B3LYP-D4/C-PCM gives the intermediate in the aqueous oxidation of the In-Sb bond of In(OH)2(H2O)-SbH2 (a cluster model of InSb) by H2O2 (3 further explicit waters, etchant at 1 mol/L, multistep oxidation; at this point: with the bond whole and a new group other than water on the metal) a In-Sb distance (bond to the leaving group) of 2.778 Å.
B3LYP-D4/C-PCM gives the second transition state in the aqueous cleavage of the In-Sb bond of In(OH)2(H2O)-SbH2 (a cluster model of InSb) by acid hydrolysis with H3O⁺ (3 further explicit waters, etchant at 1 mol/L, hydrolysis; at this point: In-Sb breaks) a In-Sb distance (bond to the leaving group) of 3.586 Å and a magnitude of the imaginary frequency of 52 cm-1.
B3LYP-D4/C-PCM gives the TS1 structure for attack of HBr on InCl₂(H₂O)-SbH₂ (a molecular model of InSb) leading to In–Sb cleavage in water (3 further explicit waters, etchant at 1 mol/L, its parts already together, a path on which the metal first binds the new group; at this point: In-Br forms) a In-Sb distance (bond to the leaving group) of 2.785 Å, a magnitude of the imaginary frequency of 39 cm-1, a In-Br distance (forming bond) of 3.247 Å and an angle between the forming bond and the bond to the leaving group of 84 degrees.
B3LYP-D4/C-PCM gives the second transition state (TS2) in the mechanism by which HF cleaves the In–Sb bond of InCl₂(H₂O)-SbH₂ (a cluster representing InSb) in water (3 further explicit waters, etchant at 1 mol/L, a path on which the metal first binds the new group; at this point: H transfer) a In-Sb distance (bond to the leaving group) of 2.764 Å and a magnitude of the imaginary frequency of 397 cm-1.